Calculated properties

Calculations on vacancy-mediated Be diffusion in IrO₂ [P4₂/mnm] (on the Ir sublattice, in a pair with one Ir vacancy) with r2SCAN (remark: a structure wasn't relaxed in its final electronic state) yield a net Bader charge of the Be atom in the transition state of 1.77 e, a μ(Be) at the transition state of 0 Bohr magnetons, a relaxation volume ΔV_rel at the transition state of -4.3 Å³ and a shortest Be-O interatomic distance at the saddle point of 1.56 Å.